First-principles data

[WC+SOC] AuHf2Ru [No. 225], cell parameters taken from Hf2RuCu: density of states within about 0.2 eV of the Fermi level = 0.750 states/eV per atom, mean Fermi velocity = 4.993 10⁵ m/s
[DFT-PBEsol] CdSn3Te4 [No. 123]: density of states within about 0.2 eV of the Fermi level = 0.207 states/eV per atom, shear modulus (Hill average) = 24.89 GPa, Young's modulus (Hill average) = 63.84 GPa, elastic constant C11 = 81.94 GPa, elastic constant C12 = 49.32 GPa, elastic constant C13 = 15.38 GPa
[DFT (LDA)] AuCuHfIn [No. 216]: density of states within about 0.2 eV of the Fermi level = 0.323 states/eV per atom, mean Fermi velocity = 7.252 10⁵ m/s
[DFT-PBEsol] fluorite-type In2Pt, +1.5% [110] uniaxial strain: density of states within about 0.2 eV of the Fermi level = 0.379 states/eV per atom, mean Fermi velocity = 11.32 10⁵ m/s, energy relative to the unstrained cell = 1.510 meV/atom, uniaxial stress, positive in tension = 1.424 GPa
[r²SCAN+SOC] AuCu4Zr [No. 216], (111) in-plane biaxial strain of -1.6%: density of states within about 0.2 eV of the Fermi level = 0.534 states/eV per atom, energy relative to the unstrained cell = 6.998 meV/atom, mean in-plane stress, positive in tension = -5.206 GPa
[TPSS] C4Hf2NbTa [No. 65]: density of states within about 0.2 eV of the Fermi level = 0.284 states/eV per atom
[DFT (LDA)] L21 GaMnRu2 (remark: not the ground state): density of states within about 0.2 eV of the Fermi level = 0.351 states/eV per atom, mean Fermi velocity = 3.336 10⁵ m/s, spin polarisation near the Fermi level = 59.63 %, largest spin moment on one atom = 2.390 μB
[r²SCAN+rVV10] PbSTe [P63mc], on the lattice of SnSTe: density of states within about 0.2 eV of the Fermi level = 0.810 states/eV per atom
[DFT-r2SCAN] AuPt2Zn [I-4m2], -3% biaxial strain in the (001) plane: density of states within about 0.2 eV of the Fermi level = 0.644 states/eV per atom, mean Fermi velocity = 4.359 10⁵ m/s, energy relative to the unstrained cell = 13.95 meV/atom, mean in-plane stress, positive in tension = -4.944 GPa
[DFT-r2SCAN] K3ZnF6 [P-1], +3% biaxial strain in the (001) plane, other dimensions held (remark: doubtful: a missing or small moment may come from starting with too little spin, or none): density of states within about 0.2 eV of the Fermi level = 1.037 states/eV per atom
[PBEsol+SOC] Pt2ScTi [No. 51]: density of states within about 0.2 eV of the Fermi level = 0.799 states/eV per atom
[DFT (LDA)] HfNb4 [No. 166], cell parameters taken from TiNb4: density of states within about 0.2 eV of the Fermi level = 1.359 states/eV per atom
[DFT-HSE06] As2NSr4 [No. 139] (remark: doubtful: the average over energy may be far from the value at the Fermi level itself, and can even change the other way): density of states within about 0.2 eV of the Fermi level = 0.533 states/eV per atom
[DFT-PBEsol] CuPt [No. 166]: density of states within about 0.2 eV of the Fermi level = 0.550 states/eV per atom, mean Fermi velocity = 6.091 10⁵ m/s
[SCAN+rVV10] VAu2 [I4/mmm] (remark: not the ground state): density of states within about 0.2 eV of the Fermi level = 0.603 states/eV per atom, mean Fermi velocity = 3.630 10⁵ m/s, spin polarisation near the Fermi level = 58.77 %, largest spin moment on one atom = 1.979 μB
[DFT (LDA)] Li2Hg2PSb [R3m], -1.5% uniaxial strain along [1-100]: density of states within about 0.2 eV of the Fermi level = 0.108 states/eV per atom, energy relative to the unstrained cell = 0.886 meV/atom, uniaxial stress, positive in tension = -0.895 GPa